Computed values

[r2SCAN+rVV10] La2Si2O7 with an amorphous structure, reaction La-O + HBr → La-Br + H-O of one molecule with one La-O bond, at one 2.64 Å La–O bond chosen for a low-energy product, with the attacked La bonded to 9 O and the leaving O bonded to 3 La at 95° and 138° to the bond, in the product (remark: a learned potential made the glass; other bonds change too; the molecule falls apart with no barrier; the attacked bond doesn't fully break): r(La_attacked–O_leaving) = 3.03 Å, distance between the attacked La and the Br of the molecule = 3.65 Å, distance between the attacking molecule's bromine and the transferring hydrogen = 2.91 Å, distance between the leaving O and the transferred H = 0.98 Å